DFT results

| formula | symmetry | case | method | surface formation energy [J m⁻²] |
|---|---|---|---|---|
| Hf2Nb2CN2 | Imm2 | (100) surface, 6.6 Å film | PET-MAD-S 1.6 (machine-learned potential) | 1.82 |